| Formula | System | Functional | Remark | log10 of the ratio of the uptake rate on Ru(0001) to that on Al2O3 at 150 °C | log10 of the ratio of the uptake rate on Ru(0001) to that on Al2O3 at 250 °C | log10 of the ratio of the uptake rate on Ru(0001) to that on Al2O3 at 350 °C |
|---|---|---|---|---|---|---|
| bare Ru(0001) versus amorphous Al2O3 with 7.2 OH per nm² | initial uptake of tricarbonyl(1,3-cyclohexadiene)ruthenium with no inhibitor, precursor at 10 Pa | transition-state theory on optB88-vdW//r²SCAN+rVV10 (no better than guessing on published processes) | r2SCAN+rVV10 missed its lab check on sticking probabilities; first steps on ideal surfaces, not a film's selectivity; one patch of a glass that a learned potential made; the slab has a lower form; this approach missed its lab check on selectivity; uptake on Ru(0001) may be too high | 10.4 | 9.4 | 8.6 |